DFT results

Calculations on an ordered monolayer of the carboxylic acid C19H38O2 (R-COOH → RCOO* + H*, R = octadecyl, H* on a surface anion) on pristine m-ZrO$_2$(001) (2.48 molecules/nm², 2 per cell) with optB88-vdW on rev-vdW-DF2 geometries (remark: this kind of calculation missed its lab check; such changes were mostly too negative; the surface may rebuild to a lower form; includes a rearrangement of the surface) yield a WF shift vs. uncoated substrate (flat-band vacuum-level step) of -1.26 eV.
Calculations on an ordered monolayer of the sulfonic acid C4H10O3S (R-SO3H → RSO3* + ½ H2, R = butyl) on pristine TiN(100) (3.74 molecules/nm², 1 per cell) with BEEF-vdW on rev-vdW-DF2 geometries (remark: this kind of calculation missed its lab check; such changes were mostly too negative) yield a work function change upon coating of 1.20 eV.